Q: What does GGA-PBEsol give for N interstitial at the (111) twin boundary in MnP-type NiSi (1 solute atom per 1.14 nm²) (remark: not checked against measurements)?
A: The segregation energy at the most stable site, relative to an interstitial site in bulk NiSi (negative = favourable) is -1.20 eV.